Simulation summary

Crystal & Space group & System & Theory & Result \\
\hline
CoI3 & C2/m & neutral Co vacancy, 32-atom cell & BEEF-vdW & calculated maximum bandgap in the neighbourhood of the Fermi energy 0.460 eV; calculated energy separation between the highest filled and lowest empty states 0.000 eV \\
KNa2PO3S & Cm & Cl substituting for S, 1 in 4 & WC & net spin magnetization integrated over the cell 1 Bohr magnetons; max. atomic spin moment m$_{s}$ 0.499 Bohr magnetons \\